First-principles data

1. trigonal AlC2Hf2Zr3 (space group P3m1), in the Zr3Ta2AlC2 lattice: HSE03+SOC theoretical band gap 0.00 eV
2. MgPSe3 (space group R-3): DD-RSH-CAM theoretical band gap 3.49 eV